DFT results

Neutral Co on the Fe site (CoFe) in FeCoPt2 in #139 (32-atom supercell, elemental reference states) was studied in SOGGA11 (remark: doubtful: it includes the strain energy of another functional's geometry), where its formation energy equals 0.41 eV.

Within OFR2, Ga substituting for Si (next to 3 Mo, 5 Si and 2 W) in W3MoGe2Si6 in C2/m (1 in 18) (remark: doubtful: it includes the strain energy of another functional's geometry) is found to have a substitution energy of 0.40 eV.